Calculated properties

SCAN gives Cu$_3$AgIn$_5$ (I$\bar{4}$m2, No. 119) a near-Fermi-level density of states (DOS, window half-width ≈ 0.2 eV) of 0.307 states/eV per atom.

vdW-DF-C09 predicts that MnPt$_2$Ni$_5$ (Cmmm, No. 65) has a near-Fermi-level density of states (DOS, window half-width ≈ 0.2 eV) of 1.423 states/eV per atom, a degree of spin polarisation around E$_F$ of -38.00 % and a maximum site-projected spin moment of 3.132 μB.